* zinc germanium dinitride (ZnGeN2) in I-42d, no. 122, 600 K: r²SCAN force from third-order IFCs as % of that from second-order IFCs at classical thermal displacements 20, four-phonon percentage of the total scattering rate of heat-carrying phonons 8, wave-like tunneling share of κ_L in percent 2
* wolframite-type MnMoO4 in P2/c, at 600 K: r2SCAN+U force from third-order IFCs as % of that from second-order IFCs at classical thermal displacements 22, four-phonon percentage of the total scattering rate of heat-carrying phonons 12, wave-like tunneling share of κ_L in percent 22
* iron thiogallate (FeGa2S4) in I-42m, no. 121, 300 K: r²SCAN force from third-order IFCs as % of that from second-order IFCs at classical thermal displacements 18, four-phonon percentage of the total scattering rate of heat-carrying phonons 6, wave-like tunneling share of κ_L in percent 0.00
* 2H-LaBr2 in P63/mmc, at 600 K: r2SCAN+rVV10 force from third-order IFCs as % of that from second-order IFCs at classical thermal displacements 30, four-phonon percentage of the total scattering rate of heat-carrying phonons 22, wave-like tunneling share of κ_L in percent 2